formula  space group  system  functional  remark  work function [eV]
orthorhombic AuAg<sub>3</sub>  Cmcm  (001) slab, 7.1 Å slab  DFT (PBEsol)  doubtful: the k-mesh, or the interpolation on it, may be too coarse  4.93
MnS<sub>2</sub>  -  Fe-for-Mn substitution in a sheet, dopant: Fe, 8.33%  r²SCAN+rVV10  -  6.01
Mg2Ni3P  P63/mmc  (10-10) surface, 4.2 Å film  BEEF-vdW  -  4.18
tetragonal Au<sub>2</sub>Al  I4<sub>1</sub>/amd  (001) slab, 5.7 Å slab  DFT (LDA)  doubtful  4.64
monoclinic RbO<sub>2</sub>  C2/c  (010) slab, 9.0 Å slab  DFT (PBEsol)  -  3.65
tetragonal CaRuCoAs<sub>2</sub>  I-4m2  (100) slab, 4.0 Å slab  DFT (PBEsol)  -  4.54
tetragonal CoSn<sub>4</sub>  P4/nbm  (100) slab, 12.4 Å slab  SOGGA  -  4.07
HfAgZn  -  (11-20)-oriented film, approx. thickness 9 Å, In instead of the outermost Ag  hybrid DFT (HSE06)  doubtful  4.36